Computed values

r2SCAN meta-GGA predicts that an O atom (bonded to 2 In and 2 Zn; 2.70 Å from the defect) at an O vacancy holding one H (charge -1; as H on metal; the missing O was bonded to 2 In, 1 Ga and 1 Zn; nearest metals Zn at 1.9 Å, Ga at 2.0 Å, In at 2.6 Å, In at 2.8 Å and Ga at 3.2 Å) in underdense amorphous InGaZnO4 of density 5.53 g/cm³ (remark: not checked against measurements; a learned potential made the glass; metals trap two of the electrons, and in HSE06 such forms are almost never as stable as charge +1; without the cell's charged background, about 0.2 eV higher per unit of positive charge; with the core hole its sign may differ) has an O 1s binding energy shift in the initial-state approximation, relative to the O mean in the pristine film of 0.49 eV and an initial-state contribution to the O 1s binding energy shift, referenced to the same atom with no defect present of 0.48 eV.